Simulation summary

| compound | space group | theory | calculated band gap [eV] |
|---|---|---|---|
| InGa4AlAs6 | Cm | mBJ | 1.38 |